Relaxed structures from a DFT study of interstitial Ag at the Cd core of the 30° Shockley partial in CdTe (F-43m)

They can include metastable forms and reference structures, such as a clean host or a free molecule. Learned potentials proposed many of the starting structures, and made any amorphous part.

The defect in the dipole's cell (AgCd288Te288, charge +1), relaxed in r2SCAN:
577
Lattice="24.8616 -22.7179 1.0841 23.4425 22.7179 -1.3517 0 0 18.5481" pbc="T T T"
Cd 33.18 11.877 -0.665
Cd 17.099 11.745 -0.553
Te 17.129 14.613 -0.55
Te 27.888 7.093 -0.455
Cd 22.488 7.999 -0.45
Cd 30.542 8.069 -0.527
Te 22.48 10.844 -0.488
Te 30.52 10.89 -0.55
Cd 25.156 11.803 -0.488
Te 25.175 14.641 -0.462
Cd 19.826 15.552 -0.472
Cd 27.853 15.614 -0.505
Cd 27.951 4.267 -0.359
Te 19.879 18.405 -0.388
Te 27.897 18.445 -0.419
Cd 22.581 19.372 -0.371
Te 30.877 -0.489 -0.133
Cd 17.446 0.37 -0.057
Cd 25.506 0.478 -0.14
Cd 33.484 0.54 -0.131
Te 20.353 -4.252 0.126
Cd 23.005 -3.309 0.059
Cd 31.05 -3.313 0.094
Te 36.657 -4.189 0.179
Te 17.765 -8.036 0.345
Cd 36.647 -7.137 0.325
Cd 15.043 -3.246 0.343
Cd 12.418 -7.074 0.615
Cd 39.468 -3.345 0.624
Te 9.739 -8.031 0.733
Te 12.4 -4.28 0.692
Cd 7.138 -3.283 0.849
Te 39.596 -0.484 0.905
Te 47.589 -0.501 0.857
Cd 44.949 0.471 0.919
Te 7.235 -0.45 0.965
Cd 4.601 0.497 1.088
Te 4.872 3.332 1.328
Cd 7.596 4.244 1.338
Cd 39.958 4.384 1.324
Te 7.655 7.103 1.442
Te 39.929 7.182 1.407
Cd 37.232 0.769 1.572
Te 13.119 3.174 1.616
Te 37.254 3.517 1.641
Cd 10.378 7.949 1.562
Cd 34.538 8.14 1.629
Te 34.533 10.946 1.645
Cd 13.091 11.771 1.639
Te 15.765 7.03 1.734
Cd 15.778 4.159 1.783
Te 31.901 7.122 1.788
Cd 18.444 7.968 1.82
Te 18.447 10.829 1.774
Te 26.505 10.867 1.83
Cd 21.13 11.772 1.828
Cd 29.174 11.837 1.774
Te 21.158 14.622 1.848
Te 29.182 14.664 1.807
Te 21.265 3.3 1.934
Cd 31.933 4.307 1.872
Te 23.86 7.08 1.875
Cd 26.525 8.034 1.862
Cd 23.844 15.581 1.86
Te 23.896 18.423 1.942
Cd 26.584 19.401 1.907
Cd 13.592 0.299 1.982
Te 29.31 3.301 1.966
Cd 23.925 4.243 1.969
Te 26.868 -0.486 2.188
Te 34.866 -0.493 2.2
Cd 21.503 0.474 2.172
Cd 29.503 0.482 2.168
Te 18.871 -0.487 2.257
Cd 24.403 -18.447 2.443
Te 24.375 -4.258 2.382
Cd 27.03 -3.314 2.37
Te 21.714 -19.42 2.515
Te 24.47 -15.61 2.529
Cd 27.157 -14.666 2.505
Te 27.171 -11.819 2.526
Te 21.779 -8.029 2.543
Te 29.839 -8.043 2.495
Cd 24.445 -7.092 2.487
Te 32.492 -4.256 2.454
Cd 19.003 -3.309 2.452
Cd 35.227 -3.33 2.512
Cd 19.176 -14.614 2.623
Te 35.26 -11.884 2.646
Cd 21.82 -10.856 2.569
Cd 29.853 -10.899 2.559
Cd 32.517 -7.172 2.594
Te 16.369 -4.287 2.626
Te 19.145 -11.799 2.667
Te 37.952 -8.062 2.668
Cd 16.42 -7.094 2.672
Cd 13.773 -10.847 2.849
Te 13.754 -8.04 2.915
Cd 40.662 -7.176 2.852
Te 40.715 -4.304 2.956
Cd 43.437 -3.367 3.024
Cd 11.124 -3.28 3.038
Cd 8.413 -7.075 3.059
Te 8.44 -4.258 3.149
Te 43.596 -0.519 3.226
Cd 40.995 0.525 3.242
Te 11.19 -0.477 3.332
Cd 8.58 0.529 3.265
Te 3.267 -0.476 3.399
Cd 0.622 0.479 3.452
Te 41.186 3.323 3.627
Te 8.95 3.341 3.664
Cd 38.591 8.124 3.74
Cd 11.721 4.162 3.867
Te 11.706 7.035 3.902
Te 35.903 7.219 3.937
Cd 35.857 4.429 3.973
Cd 14.403 7.941 4.049
Te 14.412 10.822 3.976
Cd 33.18 11.879 3.973
Te 17.212 3.279 4.145
Cd 30.541 8.069 4.109
Te 30.521 10.891 4.087
Cd 17.099 11.753 4.09
Cd 25.158 11.806 4.15
Te 17.13 14.618 4.093
Cd 27.854 15.615 4.133
Te 33.288 3.324 4.195
Cd 19.878 4.219 4.243
Te 19.818 7.067 4.152
Te 27.888 7.092 4.181
Cd 22.493 8.006 4.191
Te 22.481 10.85 4.15
Te 25.175 14.643 4.175
Cd 19.826 15.552 4.168
Te 27.898 18.447 4.215
Te 25.303 3.3 4.297
Cd 27.95 4.265 4.277
Te 19.888 18.404 4.256
Cd 22.586 19.373 4.27
Te 14.904 -0.508 4.492
Te 22.87 -0.481 4.5
Te 30.879 -0.495 4.498
Cd 25.512 0.476 4.499
Cd 33.492 0.528 4.521
Cd 17.522 0.468 4.58
Cd 28.41 -18.45 4.735
Te 28.408 -4.275 4.694
Cd 23.015 -3.309 4.697
Te 25.711 -19.405 4.756
Cd 20.434 -18.431 4.842
Te 28.489 -15.603 4.819
Cd 25.826 -10.879 4.845
Te 25.801 -8.038 4.807
Cd 28.475 -7.122 4.817
Te 20.366 -4.262 4.769
Te 36.629 -4.217 4.843
Cd 31.043 -3.307 4.831
Te 20.47 -15.605 4.933
Cd 23.152 -14.65 4.853
Cd 31.19 -14.691 4.851
Te 23.149 -11.816 4.885
Te 31.21 -11.829 4.868
Te 33.926 -8.059 4.89
Cd 20.429 -7.085 4.866
Cd 15.026 -3.285 4.944
Cd 17.802 -10.857 4.995
Cd 33.905 -10.937 4.957
Te 17.769 -8.043 4.985
Cd 36.609 -7.105 4.972
Te 15.123 -11.786 5.155
Cd 12.42 -7.084 5.252
Cd 39.338 -3.369 5.26
Te 9.738 -8.027 5.371
Te 12.395 -4.281 5.351
Cd 7.14 -3.287 5.479
Te 39.588 -0.497 5.544
Te 47.585 -0.501 5.495
Te 7.25 -0.453 5.59
Cd 44.945 0.47 5.557
Cd 4.614 0.498 5.724
Cd 12.498 0.293 5.832
Te 4.882 3.331 5.964
Cd 7.612 4.239 5.996
Cd 39.957 4.386 5.963
Te 39.93 7.183 6.045
Te 7.661 7.097 6.089
Cd 37.237 0.774 6.213
Te 13.037 3.163 6.185
Cd 10.382 7.944 6.239
Te 37.252 3.523 6.279
Cd 34.537 8.14 6.264
Te 34.534 10.946 6.281
Cd 13.069 11.78 6.281
Cd 15.746 4.067 6.441
Te 15.742 6.968 6.376
Te 31.901 7.121 6.423
Te 18.438 10.809 6.412
Cd 29.174 11.835 6.411
Te 29.179 14.661 6.444
Cd 31.933 4.306 6.506
Te 23.864 7.08 6.512
Cd 18.411 7.943 6.461
Cd 26.529 8.035 6.498
Te 26.506 10.867 6.466
Cd 21.119 11.762 6.467
Te 21.155 14.614 6.486
Cd 23.84 15.578 6.498
Cd 26.589 19.398 6.545
Te 21.273 3.299 6.576
Te 29.311 3.297 6.601
Cd 23.932 4.243 6.607
Te 23.9 18.42 6.582
Te 26.873 -0.492 6.824
Te 34.874 -0.497 6.842
Cd 21.515 0.471 6.806
Cd 29.512 0.478 6.81
Te 18.882 -0.481 6.889
Te 24.379 -4.258 7.021
Cd 27.039 -3.324 7.012
Cd 24.401 -18.446 7.08
Cd 27.156 -14.664 7.138
Te 29.848 -8.043 7.134
Cd 24.447 -7.092 7.125
Te 32.509 -4.277 7.072
Cd 35.195 -3.357 7.122
Cd 18.988 -3.307 7.071
Te 21.713 -19.421 7.152
Te 24.469 -15.61 7.165
Te 27.172 -11.819 7.161
Cd 21.82 -10.855 7.209
Cd 29.855 -10.898 7.181
Te 21.78 -8.029 7.185
Cd 32.53 -7.145 7.19
Cd 19.178 -14.614 7.262
Te 35.251 -11.89 7.274
Te 19.146 -11.799 7.307
Te 37.95 -8.058 7.297
Cd 16.42 -7.08 7.301
Te 16.356 -4.276 7.258
Cd 13.773 -10.843 7.485
Cd 40.651 -7.158 7.489
Te 13.757 -8.037 7.554
Te 40.702 -4.289 7.567
Cd 8.408 -7.076 7.7
Cd 43.421 -3.365 7.655
Cd 11.085 -3.219 7.669
Te 8.426 -4.261 7.788
Te 43.59 -0.517 7.863
Cd 8.648 0.421 7.904
Cd 40.985 0.519 7.874
Te 3.271 -0.477 8.031
Cd 0.626 0.479 8.086
Te 11.237 -0.488 8.162
Te 8.933 3.278 8.312
Te 41.185 3.32 8.263
Cd 38.592 8.127 8.376
Cd 11.705 4.023 8.524
Te 11.713 6.944 8.549
Cd 35.855 4.432 8.61
Te 35.904 7.222 8.573
Te 14.405 10.813 8.605
Cd 33.18 11.876 8.609
Cd 14.382 7.932 8.671
Cd 30.542 8.068 8.745
Te 30.521 10.889 8.724
Cd 17.09 11.751 8.721
Te 17.125 14.618 8.724
Te 17.201 3.227 8.79
Te 33.286 3.328 8.832
Te 19.815 7.055 8.783
Te 27.888 7.092 8.818
Cd 22.488 7.999 8.824
Te 22.481 10.844 8.786
Cd 25.156 11.803 8.786
Te 25.175 14.641 8.812
Cd 19.821 15.553 8.802
Cd 27.853 15.613 8.77
Te 25.306 3.297 8.935
Cd 19.851 4.203 8.871
Cd 27.952 4.265 8.91
Te 19.881 18.405 8.886
Te 27.898 18.445 8.856
Cd 22.58 19.373 8.904
Te 14.862 -0.557 8.956
Te 22.868 -0.48 9.141
Te 30.877 -0.509 9.136
Cd 25.513 0.471 9.131
Cd 33.481 0.53 9.142
Cd 17.445 0.371 9.217
Te 28.423 -4.266 9.335
Cd 23.006 -3.31 9.33
Te 25.711 -19.405 9.391
Cd 28.41 -18.451 9.367
Te 25.805 -8.038 9.443
Cd 28.476 -7.111 9.443
Te 20.353 -4.252 9.399
Cd 31.094 -3.347 9.366
Cd 20.432 -18.433 9.479
Te 28.485 -15.604 9.453
Cd 23.154 -14.651 9.49
Cd 31.182 -14.68 9.482
Te 23.152 -11.818 9.522
Te 31.213 -11.822 9.498
Cd 25.829 -10.879 9.48
Te 33.917 -8.045 9.513
Cd 20.424 -7.075 9.503
Te 36.625 -4.211 9.47
Te 20.472 -15.608 9.571
Cd 33.909 -10.917 9.571
Cd 17.801 -10.85 9.631
Te 17.765 -8.035 9.619
Cd 36.602 -7.098 9.596
Cd 15.042 -3.246 9.617
Te 15.123 -11.783 9.791
Cd 12.418 -7.074 9.889
Cd 39.338 -3.38 9.884
Te 9.739 -8.031 10.007
Te 12.4 -4.28 9.966
Cd 7.138 -3.283 10.124
Te 47.587 -0.5 10.13
Te 7.235 -0.45 10.239
Te 39.59 -0.504 10.183
Cd 44.945 0.469 10.191
Cd 4.601 0.497 10.362
Te 4.872 3.331 10.601
Cd 7.596 4.244 10.611
Cd 39.956 4.386 10.596
Te 7.656 7.101 10.715
Te 39.93 7.184 10.681
Cd 37.239 0.772 10.841
Cd 10.373 7.965 10.826
Te 13.12 3.173 10.889
Te 37.252 3.522 10.913
Cd 34.539 8.141 10.902
Te 34.533 10.946 10.919
Cd 13.073 11.775 10.912
Te 15.765 7.031 11.006
Te 18.446 10.83 11.045
Cd 29.175 11.837 11.047
Cd 15.777 4.161 11.057
Cd 31.934 4.308 11.141
Te 23.861 7.079 11.149
Te 31.902 7.123 11.061
Cd 18.443 7.97 11.093
Cd 26.526 8.033 11.135
Te 26.506 10.867 11.103
Cd 21.129 11.773 11.101
Te 21.157 14.622 11.12
Te 29.183 14.663 11.081
Cd 23.842 15.581 11.134
Te 21.266 3.3 11.207
Te 29.31 3.304 11.237
Cd 23.927 4.241 11.24
Te 23.896 18.423 11.217
Cd 26.584 19.401 11.181
Cd 13.594 0.299 11.257
Cd 21.505 0.473 11.444
Cd 29.511 0.485 11.429
Te 18.872 -0.487 11.53
Te 26.875 -0.49 11.46
Te 34.873 -0.495 11.468
Cd 27.031 -3.323 11.634
Cd 24.402 -18.447 11.716
Te 24.373 -4.259 11.653
Te 32.511 -4.279 11.689
Cd 35.196 -3.354 11.744
Cd 19.004 -3.309 11.725
Te 21.714 -19.421 11.789
Te 24.471 -15.61 11.803
Cd 27.158 -14.665 11.775
Te 27.173 -11.82 11.798
Cd 21.82 -10.856 11.842
Cd 29.857 -10.9 11.808
Te 21.78 -8.029 11.817
Te 29.848 -8.044 11.765
Cd 24.447 -7.093 11.757
Cd 32.53 -7.148 11.817
Cd 19.177 -14.614 11.896
Te 35.249 -11.876 11.893
Te 19.145 -11.799 11.941
Te 37.95 -8.06 11.924
Cd 16.42 -7.094 11.946
Te 16.37 -4.286 11.9
Cd 13.773 -10.845 12.123
Cd 40.651 -7.161 12.122
Te 13.755 -8.039 12.19
Te 40.7 -4.291 12.2
Cd 8.413 -7.075 12.334
Cd 43.42 -3.367 12.288
Cd 11.124 -3.28 12.312
Te 8.441 -4.258 12.423
Te 43.593 -0.519 12.5
Cd 8.581 0.529 12.539
Cd 40.99 0.521 12.5
Te 11.19 -0.476 12.606
Te 3.267 -0.476 12.673
Cd 0.622 0.479 12.725
Te 8.95 3.341 12.938
Te 41.184 3.32 12.898
Cd 38.593 8.127 13.013
Cd 11.721 4.162 13.138
Cd 35.859 4.433 13.244
Te 11.707 7.035 13.164
Te 35.905 7.223 13.212
Te 14.412 10.823 13.244
Cd 33.181 11.879 13.247
Cd 14.404 7.941 13.321
Te 17.212 3.279 13.418
Te 19.818 7.067 13.425
Cd 30.542 8.07 13.382
Te 22.482 10.85 13.423
Te 30.522 10.891 13.361
Cd 17.099 11.755 13.36
Cd 25.158 11.805 13.423
Te 17.127 14.621 13.36
Te 25.175 14.643 13.449
Cd 19.824 15.553 13.44
Cd 27.854 15.615 13.406
Te 33.288 3.334 13.469
Cd 19.879 4.219 13.515
Cd 27.951 4.265 13.548
Te 27.889 7.093 13.454
Cd 22.493 8.006 13.463
Te 19.881 18.405 13.521
Te 27.898 18.447 13.489
Cd 22.581 19.372 13.542
Te 25.304 3.301 13.57
Te 14.904 -0.507 13.767
Te 22.871 -0.481 13.772
Te 30.877 -0.469 13.777
Cd 25.512 0.476 13.762
Cd 33.498 0.537 13.765
Cd 31.014 -3.293 13.866
Cd 17.523 0.468 13.852
Te 25.71 -19.405 14.03
Cd 28.41 -18.45 14.008
Te 20.366 -4.261 14.042
Te 28.392 -4.276 13.976
Cd 23.015 -3.309 13.968
Cd 20.432 -18.432 14.114
Te 28.489 -15.603 14.091
Cd 23.152 -14.651 14.125
Cd 31.19 -14.691 14.121
Te 31.21 -11.829 14.131
Cd 25.826 -10.879 14.114
Te 33.925 -8.057 14.142
Te 25.801 -8.038 14.08
Cd 20.429 -7.084 14.139
Cd 28.476 -7.125 14.07
Te 36.625 -4.215 14.097
Te 20.47 -15.607 14.207
Te 23.15 -11.817 14.158
Cd 33.905 -10.937 14.2
Cd 36.608 -7.103 14.218
Cd 15.027 -3.284 14.218
Cd 17.804 -10.856 14.268
Te 17.77 -8.042 14.259
Te 15.123 -11.784 14.429
Cd 12.42 -7.083 14.526
Cd 39.336 -3.371 14.509
Te 9.739 -8.027 14.645
Te 12.396 -4.28 14.626
Cd 7.141 -3.287 14.753
Te 39.599 -0.503 14.818
Te 47.585 -0.501 14.769
Cd 44.945 0.47 14.828
Te 7.251 -0.453 14.864
Cd 4.615 0.498 14.997
Cd 12.498 0.294 15.105
Te 4.883 3.332 15.237
Cd 39.957 4.387 15.232
Cd 7.612 4.238 15.269
Te 39.931 7.184 15.318
Te 7.661 7.099 15.362
Cd 37.25 0.773 15.472
Te 13.037 3.164 15.458
Te 37.253 3.522 15.549
Cd 10.388 7.93 15.503
Cd 34.539 8.141 15.54
Te 15.742 6.967 15.648
Te 34.534 10.946 15.556
Cd 13.086 11.776 15.554
Cd 15.746 4.066 15.714
Te 31.901 7.124 15.699
Cd 18.412 7.943 15.733
Te 18.439 10.809 15.682
Te 26.506 10.867 15.74
Cd 21.121 11.761 15.74
Cd 29.175 11.835 15.685
Te 29.179 14.661 15.718
Te 21.273 3.3 15.85
Cd 31.933 4.309 15.78
Te 23.864 7.081 15.786
Cd 26.529 8.034 15.772
Te 21.155 14.614 15.758
Cd 23.84 15.578 15.771
Cd 26.587 19.398 15.818
Te 29.309 3.304 15.877
Cd 23.932 4.244 15.879
Te 23.897 18.42 15.854
Te 26.866 -0.484 16.099
Te 34.873 -0.476 16.11
Cd 21.514 0.471 16.078
Cd 29.501 0.486 16.086
Te 18.882 -0.48 16.162
Te 24.375 -4.257 16.296
Te 32.462 -4.253 16.3
Cd 18.988 -3.307 16.344
Cd 27.03 -3.311 16.29
Cd 35.188 -3.32 16.335
Te 21.712 -19.421 16.425
Cd 24.4 -18.447 16.353
Te 24.468 -15.61 16.438
Cd 27.155 -14.666 16.408
Te 27.169 -11.819 16.434
Cd 29.852 -10.901 16.432
Te 29.834 -8.044 16.408
Cd 32.51 -7.176 16.414
Cd 24.446 -7.091 16.395
Cd 19.178 -14.614 16.535
Te 35.264 -11.896 16.519
Cd 21.821 -10.855 16.482
Te 21.78 -8.029 16.459
Te 16.357 -4.276 16.532
Te 19.146 -11.799 16.581
Te 37.949 -8.059 16.554
Cd 16.42 -7.079 16.575
Cd 13.774 -10.843 16.759
Te 13.757 -8.036 16.828
Cd 40.657 -7.173 16.763
Te 40.699 -4.299 16.824
Cd 43.425 -3.369 16.924
Cd 11.085 -3.218 16.943
Cd 8.409 -7.075 16.974
Te 8.426 -4.261 17.062
Te 43.596 -0.521 17.139
Cd 40.999 0.528 17.134
Cd 8.649 0.421 17.179
Te 3.272 -0.477 17.304
Te 11.238 -0.487 17.437
Cd 0.626 0.478 17.359
Te 41.185 3.324 17.535
Te 8.932 3.278 17.586
Cd 38.592 8.127 17.65
Cd 11.705 4.02 17.798
Te 11.712 6.944 17.823
Te 35.905 7.221 17.849
Cd 35.861 4.431 17.883
Cd 14.384 7.924 17.945
Te 14.41 10.808 17.879
Te 17.201 3.227 18.064
Te 33.288 3.334 18.107
Cd 19.851 4.203 18.145
Te 19.814 7.055 18.057
Te 14.863 -0.557 18.231
Te 25.304 3.302 18.211
Te 22.864 -0.48 18.415
Cd 28.409 -18.455 18.641
Ag 33.915 -5.248 18.62
Te 28.407 -4.271 18.613
Te 25.709 -19.406 18.665
Te 28.478 -15.607 18.727
Te 25.799 -8.039 18.718
Cd 28.466 -7.115 18.722
Cd 20.434 -18.431 18.752
Te 20.472 -15.606 18.845
Cd 23.154 -14.651 18.764
Cd 31.174 -14.694 18.756
Te 23.152 -11.818 18.796
Te 31.182 -11.827 18.773
Cd 33.906 -11.111 18.846
Cd 25.829 -10.88 18.755
Te 33.914 -8.109 18.794
Cd 20.424 -7.075 18.777
Cd 17.801 -10.85 18.905
Te 15.123 -11.784 19.065
